Simulation summary

crystal & case & functional & quadrupole coupling eQVzz/h of ⁶⁹Ga [MHz] & net spin on the atom (in its Voronoi cell) [electrons] \\
\hline
GaN & lithium at the gallium position (LiGa), charge -1, spin 1/2, about C3v symmetry, nucleus: Ga with 4 N at 1.88 to 1.97 Å, 3.87 Å from the atom with the most spin, mean of 6 alike & DD-PBE0 on HSE06 geometries & -21.1 & -0.001 \\